Hf on Si's site near the interface of monoclinic HfO2(001) on amorphous SiO2, within a-SiO₂, 0.9 Å beyond interface 2, first shell of 4 O by HSE06 (remark: one site in one model; one charge is only metastable; this method missed its lab check) → (-1/-2) charge transition level above the VBM of monoclinic HfO₂ 6.26 eV, depth of the (-1/-2) transition level below the m-HfO₂ conduction-band edge -0.58 eV, (-1/-2) charge transition level above the VBM of amorphous SiO₂ 6.87 eV, E_CBM(a-SiO₂) − ε(-1/-2) 0.60 eV